| compound | symmetry | case | theory | result |
|---|---|---|---|---|
| Ir3Te5Se | Cm | -1.6% biaxial strain in the (010) plane | PBE | distance from Ir to its farthest first-shell neighbor 2.717 angstrom; strain perpendicular to the (010) plane 1.068 % |
| Co5Ir | C2/m | +0.5% uniaxial strain along [100] | PBEsol | distance from Ir to its farthest first-shell neighbor 2.541 angstrom; mean transverse strain ε_trans -0.104 % |
| Ti2IrNiSi2 | Pmn21 | -1.5% biaxial strain in the (100) plane | r²SCAN | distance from Ir to its farthest first-shell neighbor 2.381 angstrom; strain perpendicular to the (100) plane 1.495 % |
| Co3Ir | Cmmm | +3% biaxial strain in the (001) plane | PBEsol | distance from Ir to its farthest first-shell neighbor 2.608 angstrom; strain perpendicular to the (001) plane -1.629 % |